Computed values

Formula  Case  Functional  Remark  Nuclear quadrupole coupling constant C_Q of ¹⁷O [MHz]
a-InGaZnO4  O atom (bonded to 2 Ga and 1 Zn at 1.83 to 1.94 Å), defect-free, melt-quenched sample 4  HSE06 on r²SCAN geometries  such values missed their lab check; a learned potential made the glass  6.27